hydroxylated hexagonal La2O3(0001) (10.0 OH/nm²), surface O atom (bonded to 2 La, and to Al of the adsorbate; accepting an H bond from O; 0.4 Å below the adsorbate-free surface's top heavy atom) beside the adsorbed product of the step O-H* + O-AlMe2* → (O)2AlMe* + CH4 (earlier: AlMe3 monomer binds at O-H and loses Me as CH4), adsorbed at an areal density of 0.83/nm² / r²SCAN on r²SCAN+rVV10 geometries (remark: one of several forms of this termination; the surface is metastable, as it has a lower form; the product may have lower forms) / ground-state partial charge on O from Bader analysis: -1.51 e
hydroxylated α-Al2O3(0001) substrate with 5.1 × 10¹⁴ terminal and 5.1 × 10¹⁴ bridging OH groups per cm², surface O atom (bonded to 2 H and Al; donating an H bond to O; 0.3 Å below the adsorbate-free surface's top heavy atom) beside intact adsorbed acetic acid, adsorbed at an areal density of 0.73/nm² / r²SCAN on r²SCAN+rVV10 geometries (remark: a bond of the surface opens) / ground-state partial charge on O from Bader analysis: -1.36 e / final-state Bader charge of O, including the core-hole charge: -0.86 e
monoclinic ZrO2 (P2_1/c, monoclinic), (F_O–Ti_Zr) defect complex, charge +1, on the O site with 3 Zr at 2.05 to 2.16 Å, atom: O with 1 Ti at 1.88 Å and 2 Zr at 2.17 to 2.21 Å, 1.9 Å from the defect / DFT-r2SCAN / ground-state q_Bader(O): -1.21 e / shift in the QTAIM atomic charge of O from its value in the defect-free crystal: 0.09 e
OH-terminated m-HfO2(-111) (terminal OH: 2.3 nm⁻², bridging OH: 2.3 nm⁻²), O atom (in C8H19HfO3; bonded to H and Hf, and to Hf of the surface) of the adsorbed product of the step O-Hf(OtBu)3* + H2O → O-Hf(OH)(OtBu)2* + tBuOH (earlier: Hf(OtBu)4 binds at O-H and loses OtBu as tBuOH), adsorbed at an areal density of 0.76/nm² / r²SCAN on r²SCAN+rVV10 geometries (remark: the product may have lower forms) / ground-state partial charge on O from Bader analysis: -1.32 e / final-state Bader charge of O, including the core-hole charge: -0.81 e / gain in QTAIM electron population of the adsorbate due to the core hole (exaggerates the charge transfer): 0.21
amorphous SiO2 bearing 4.1 OH groups per square nanometer, O atom (in C2H7O3Si; bonded to C and Si) of the adsorbed product of the step O-Si(OMe)3* + H2O → O-Si(OH)(OMe)2* + MeOH (earlier: Si(OMe)4 binds at O-H and loses OMe as MeOH), adsorbed at an areal density of 0.69/nm² / r²SCAN on r²SCAN+rVV10 geometries (remark: one small patch, and a learned potential made the glass; the surface is metastable, as it has a lower form; the product may have lower forms) / ground-state partial charge on O from Bader analysis: -1.39 e / final-state Bader charge of O, including the core-hole charge: -0.77 e / gain in QTAIM electron population of the adsorbate due to the core hole (exaggerates the charge transfer): 0.09
orthorhombic Hf0.5Zr0.5O2 slab between the (111) surfaces of two TiN electrodes, with a further 5.6 O atoms per square nanometre, O atom (bonded to 2 Zr at 2.14 to 2.23 Å, 1 Hf at 2.15 Å and 1 Y at 2.27 Å; bonded to the added Y; 3.8 Å into the orthorhombic Hf0.5Zr0.5O2 from the electrode's outer plane that the polarization points towards) at Y on Hf's site (2.9 Å into the orthorhombic Hf0.5Zr0.5O2 from the electrode's outer plane that the polarization points towards) in a stack / DFT-r2SCAN (remark: one small model of the interface; the oxide has a head-to-head domain wall) / Bader partial charge q of oxygen (ground state): -1.40 e / core-hole-induced increase in on-site electron occupation for bands within about 1 eV of EF: 0.00
a-Si3N4 with 4.3 NH2/nm² and 4.3 NH/nm², O atom (in C11H20O2; bonded to H and C; donating an H bond to O) of reacted 2,2,6,6-tetramethyl-3,5-heptanedione (enol) (inserted into a surface Si-N bond), adsorbed at an areal density of 0.43/nm² / r²SCAN on r²SCAN+rVV10 geometries (remark: one small patch, and a learned potential made the glass; the surface is metastable, as it has a lower form; other products may be lower) / ground-state partial charge on O from Bader analysis: -1.25 e / final-state Bader charge of O, including the core-hole charge: -0.74 e / gain in QTAIM electron population of the adsorbate due to the core hole (exaggerates the charge transfer): 0.16
hydroxyl-covered wurtzite-type ZnO(0001) bearing 5.6 bridge-bonded OH groups per square nanometer, O atom (bonded to 2 H, and to Zn of the surface; donating 2 H bonds to O) of intact adsorbed H2O, adsorbed at an areal density of 0.92/nm² / r²SCAN on r²SCAN+rVV10 geometries (remark: the slab has an unscreened polarization field; a bond of the surface opens) / ground-state partial charge on O from Bader analysis: -1.35 e / final-state Bader charge of O, including the core-hole charge: -0.84 e / gain in QTAIM electron population of the adsorbate due to the core hole (exaggerates the charge transfer): 0.28